low-density amorphous InGaZnO₄ (5.24 g/cm³), Zn atom (bonded to 4 O; 3.47 Å from the defect) at an O vacancy (charge 0; the missing O was bonded to 1 Ga and 2 Zn; nearest metals Zn at 1.4 Å, Zn at 1.6 Å, Ga at 1.6 Å, Zn at 3.5 Å and Ga at 3.6 Å) by DFT (r2SCAN) (remark: such values missed their lab check; a learned potential made the glass) → quadrupole coupling C_Q of ⁶⁷Zn -18.2 MHz, field-gradient asymmetry η 0.62
amorphous In-Ga-Zn oxide (In:Ga:Zn = 1:2:1), Zn atom (with a share of the trapped electrons; neighbours O at 1.94, 1.96 and 2.12 Å; nearest metal In at 2.57 Å; 2.65 Å from the defect) at interstitial H (charge -1; as a hydroxyl; nearest metals Ga at 2.5 Å, Ga at 2.6 Å, Zn at 2.6 Å, In at 2.8 Å and Ga at 2.8 Å) by DFT (r2SCAN) (remark: such values missed their lab check; a learned potential made the glass; it may ionize in a larger cell; metals trap two of the electrons, and in HSE06 such forms are almost never as stable as charge +1; the sign means little, as η is near 1) → quadrupole coupling C_Q of ⁶⁷Zn -14.7 MHz, field-gradient asymmetry η 0.76